Calculated properties

thermal-mode ALD Rh on Rh(111) (precursor: RhH(PF3)4, co-reactant: HCOOH), doses: 10 Pa for 2 s then 100 Pa for 10 s, with 5 s purges / a mean-field microkinetic model on rev-vdW-DF2 (worse than guessing on published processes) (remark: this model missed its lab check; no growth of Rh, with solid Rh2P favoured; that may be false, as this functional puts deposition too far uphill; the precursor alone deposits more if its residues can form a compound) / net GPC (Rh, 400 °C): 0.055 atoms/nm²